- ordered ZnS₀.₆Te₀.₄ [C2]: DFT (PBEsol) calculated minimum direct energy gap 1.477 eV
- Bi3SbSeTe5 [Cm]: PBE+D3 (remark: doubtful) directional harmonic mean hole mass ⟨1/mh*⟩⁻¹ 0.369 m_e